At the PBE0-D3(BJ)//ωB97X-D3(BJ) level, the gas-phase dissociative ionization e⁻ + InMe2(OiPr) → InMe(OiPr) + CH3⁺ + 2 e⁻ (remark: not checked against measurements) shows a thermochemical threshold energy at 0 K of 12.51 eV.
According to PBEsol ΔSCF on r2SCAN+rVV10 geometries, a C atom (bonded to 2 O, and to O of the surface) of intact adsorbed CO2 on clean amorphous InGaZnO₄ (surface coverage 0.86 nm⁻²) (remark: not checked against measurements; one small patch, and a learned potential made the glass; a bond of the surface opens; less sure, as electrons probably drifted into a level that the hole pulls down) has a core-level C 1s binding-energy shift (relative to C bonded to 2 O in gaseous CO2) of -2.04 eV.
According to r2SCAN+rVV10, the removal of one surface atom as Cu(g) on initially bare Cu(100), after adsorbing 1.0 O per nm² (1.01 nm² cell) (remark: not checked against measurements; an upper bound) has a removal energy (at the easiest site found, with any ligands taken from the surface) of 4.79 eV.
At the CCSD(T)//ωB97X-D3(BJ) level, the gas-phase ion-pair formation e⁻ + InMe3(PH3) → InMe2(PH3)⁺ + CH3⁻ + e⁻ (remark: not checked against measurements) shows a thermochemical threshold energy at 0 K of 8.00 eV.
At the PBEsol level, a random distribution of P on the Si sublattice of tetragonal MoSi₂ in I4/mmm (12.2 defects per 100 lattice sites, i.e. 18% of the Si sublattice) shows a shortest distance from P to the nearest P of 2.62 Å, a shortest distance from P to the nearest Mo of 2.51 Å, a shortest distance from P to the nearest Si of 2.56 Å, a shortest distance from Mo to the nearest Mo of 3.10 Å, a shortest distance from Mo to the nearest Si of 2.56 Å and a shortest distance from Si to the nearest Si of 2.55 Å.
At the rev-vdW-DF2//r2SCAN+rVV10 level, benzotriazole adsorbed on clean Ru(0001) (slab cell with a surface area of 1.01 nm²) (remark: this method missed its lab check on desorption) shows a molecular adsorption energy (negative if bound) of -2.73 eV.
According to r2SCAN+rVV10, adsorption of CO on Ta-terminated θ-TaN(0001) (bare) (coverage 1.12 × 10¹⁴ cm⁻², molecular state) (remark: a lower site may have been missed; the surface is metastable, as it has a lower form) has a net Bader charge on the adsorbate of -1.70 e and a work function change on adsorption of -0.15 eV.
At the LDA level, germanium-doped Hf₀.₅Zr₀.₅O₂ in the polar Pca2_1 phase, Ge on 6.25% of cation sites (fully relaxed (zero stress), one Hf₁₅Zr₁₅Ge₂O₆₄ SQS realization, single ferroelectric domain, Voigt axes 1 ∥ long lattice vector and 3 ∥ P counted from fluorite) (remark: not checked against measurements) shows a piezoelectric constant e33 of -1.75 C/m², a piezoelectric constant e31 of -1.84 C/m², a piezoelectric constant e32 of -1.72 C/m², a piezoelectric constant e15 of -0.30 C/m² and a piezoelectric constant e24 of 0.90 C/m².
According to HSE06 on r2SCAN+rVV10 geometries, Li-substituted m-phase ZrO₂ (P21/c) with a Li cation fraction of 6.25% and a compensating O-vacancy fraction of 4.69% (fully relaxed, single Zr₃₀Li₂O₆₁ SQS) (remark: not checked against measurements) has a calculated band gap (counting any defect levels) of 5.18 eV.
According to one-shot HSE06 on r2SCAN+rVV10 orbitals and geometries, an isolated slab with 5 metal-atom layers built from bulk P42/nmc ZrO₂ in the (101) orientation (planes indexed in a 3.6 × 3.6 × 5.2 Å lattice, strained by +3% along both in-plane axes, bare surfaces) (remark: not checked against measurements; it may have no barrier to the lower form; only metastable; the k-mesh can miss a band edge) has an ionisation energy (mean of both faces) of 7.67 eV, an electron affinity (mean of both faces) of 2.19 eV and a calculated band gap (counting any surface states) of 5.47 eV.
At the PBEsol ΔSCF on r2SCAN+rVV10 geometries level, a surface N atom (bonded to H and 3 Al; level with the adsorbate-free surface's top heavy atom) beside reacted acetic acid (split into C2H3O2 (on Al) and H (on N)) on clean AlN(101̄0) (surface coverage 1.08 nm⁻²) (remark: its lab check passed, but had no case like this; other products may be lower) shows a core-level N 1s binding energy (from the vacuum level of the adsorbate-free surface, calibrated to one measured line) of 402.66 eV and a core-level N 1s binding-energy shift (relative to the substrate's own line) of 1.31 eV.
According to r2SCAN+rVV10, O₃ adsorbate on hydroxylated rutile SnO₂(110) with surface densities of 4.7 nm⁻² terminal OH and 4.7 nm⁻² bridging OH (coverage 0.78 × 10¹⁴ cm⁻², molecular state) (remark: not checked against measurements; depends on the slab's thickness) has an adsorption energy (negative if bound) of -0.30 eV.